hybrid DFT (HSE06) gives B3 CaTe (temperature: 300) a lattice thermal conductivity along c at 300 K by the Boltzmann equation in HSE06 of 4.40 W/(m K). DFT (r2SCAN) gives a (11-20) slab of BiCu3Mg2O6 (bismuth copper magnesium oxide) (R-3c) a surface energy of 0.79 J/m2. DFT (r2SCAN) gives Pb2Y2O7 (Fd-3m) an energy of formation of -2.31 eV/atom. r²SCAN, from the elastic constants gives La4Ga6O15 (lanthanum gallium oxide) (Ima2) a longitudinal sound speed of a polycrystal of 5.77 km/s, a shear sound speed of a polycrystal of 2.92 km/s and a Debye temperature from the elastic constants of 407 K. Boltzmann equation in the hybrid HSE06 gives CuMnO2 (C2/m) (temperature: 300) a mean width of the phonons, as a share of their frequency, at 300 K by the Boltzmann equation in HSE06 of 1.70 % and a share of the lattice thermal conductivity that is tunnelling between modes at 300 K by the Boltzmann equation in HSE06 of 1.00 %. r²SCAN+U predicts that RaMn2O(PO4)2 (C2) (remark: the magnetic order is undecided) has a largest atomic moment of 3.26 μB, a magnetisation of 0.48 T and a lead of parallel spins over the best other order of 0.0 meV per magnetic atom. isotropic Eliashberg theory in r²SCAN predicts that Nb3GaN (niobium gallium nitride) (Cmcm) has a superconducting temperature by isotropic Eliashberg theory of 3.1 K. r²SCAN+rVV10 gives the (211) surface of TaW8 (I4/mmm) a surface energy of 4.18 J/m2. DFT (r2SCAN) predicts that intermetallic V4Pd5 (I4/mmm) has a volume of 14.4 Å³/atom. hybrid DFT (HSE06) predicts that lanarkite-type MoO5Pb2 has a theoretical least direct gap of 4.07 eV. r²SCAN+DMFT at 600 K with a fixed double counting, paramagnetic, with an assumed rate for phonons gives intermetallic YVFe11 (Imm2) a resistivity at 600 K by DMFT of 92 μΩ cm. r²SCAN+DMFT at 600 K with U = 8 eV and no U on the anions predicts that Ba2VO4 (P21/c) (u: 8.0, double counting: following, bands: r2scan, kelvin: 600, wavelength: 633) (remark: as a metal, which may be false) has a paramagnet's gap in DMFT's optics of 0.0 eV, a reflectance at 633 nm by DMFT of 12 %, an absorption coefficient at 633 nm by DMFT of 3.7 per μm, a weight of the conductivity under 0.5 eV by DMFT, as a share of the bands' of 6 %, a solar absorptance of a metal's flat surface by DMFT of 87 % and a daylight transmittance of a metal's 10 nm film by DMFT of 91 %. DFT (r2SCAN) predicts that K2ZnH4 (potassium zinc hydride) (Pnma) has a volume of 16.2 Å³/atom. r²SCAN with the gap of HSE06, with independent particles gives pyrochlore La2O7Ti2 a film's extinction coefficient k at 365 nm of 0.00 and a film's refractive index n at 365 nm of 2.47. DFT (r2SCAN) gives LiSmSe2 (R-3m) an electronic permittivity by r2SCAN of 6.22. anisotropic Eliashberg theory in r²SCAN gives As4Er5Se (Immm) a superconducting temperature by anisotropic Eliashberg theory in r2SCAN, with any correction for spin-orbit coupling of 0.0 K.